Simulation summary

1. SrBaO4 [#5], at the lattice parameters of SrCaO4: r2SCAN+D3(BJ)-ATM long-wavelength refractive index (mean over directions) 1.857
2. ScAlO3 [R3c]: PBEsol long-wavelength refractive index (mean over directions) 2.060, birefringence (extraordinary less ordinary index) -0.065
3. Zn2PBr [#115]: PBEsol long-wavelength refractive index (mean over directions) 2.619
4. Al2TeSe4 [#87]: PBEsol long-wavelength refractive index (mean over directions) 3.097
5. KBiSSe [#160]: PBEsol long-wavelength refractive index (mean over directions) 2.925
6. NaSrSCl [#160]: PBEsol long-wavelength refractive index (mean over directions) 1.885, birefringence (extraordinary less ordinary index) -0.089
7. BaCdOTe [#186]: PBEsol long-wavelength refractive index (mean over directions) 2.501
8. CaMgSe2 [#166]: PBEsol long-wavelength refractive index (mean over directions) 2.498, birefringence (extraordinary less ordinary index) 0.011
9. Sc2InAl2N5 [#160]: PBEsol long-wavelength refractive index (mean over directions) 2.896
10. ScAuO2 [R-3m]: PBEsol long-wavelength refractive index (mean over directions) 2.760
11. LiLuOS [#129]: PBEsol long-wavelength refractive index (mean over directions) 2.320, birefringence (extraordinary less ordinary index) -0.125
12. KSr2O6I [#148], +1.5% isotropic strain within the (11-20) plane: r2SCAN+D3(BJ) long-wavelength refractive index (mean over directions) 1.752
13. ZrIrSb [F-43m]: PBEsol long-wavelength refractive index (mean over directions) 3.986, birefringence (extraordinary less ordinary index) 0.000
14. NaCaTeI [#160]: PBEsol long-wavelength refractive index (mean over directions) 2.193, birefringence (extraordinary less ordinary index) -0.095
15. NaBeP [#129]: PBEsol long-wavelength refractive index (mean over directions) 2.750
16. Ba3Sc4O9 [#148]: SOGGA long-wavelength refractive index (mean over directions) 2.190, birefringence (extraordinary less ordinary index) 0.070
17. LaSi2NbO8 [I-4]: PBEsol long-wavelength refractive index (mean over directions) 2.255, birefringence (extraordinary less ordinary index) -0.045
18. YScInN3 [#156]: PBEsol long-wavelength refractive index (mean over directions) 3.066
19. BaMg2S3 [#71]: PBEsol long-wavelength refractive index (mean over directions) 2.287
20. silica [#20], +4.5% uniaxial strain parallel to [001]: r²SCAN long-wavelength refractive index (mean over directions) 1.445 [experiment: unstrained SiO2 (amorphous, fused silica glass): refractive index = 1.458 (at 589 nm)]
21. SnSi4C5 [#82]: PBEsol long-wavelength refractive index (mean over directions) 2.793, birefringence (extraordinary less ordinary index) 0.014
22. Li2SrSe2 [#164]: PBEsol long-wavelength refractive index (mean over directions) 2.222, birefringence (extraordinary less ordinary index) -0.005
23. KLiMgS2 [#119]: PBEsol long-wavelength refractive index (mean over directions) 1.955, birefringence (extraordinary less ordinary index) -0.078
24. RbLiTe [#129]: PBEsol long-wavelength refractive index (mean over directions) 2.145, birefringence (extraordinary less ordinary index) -0.094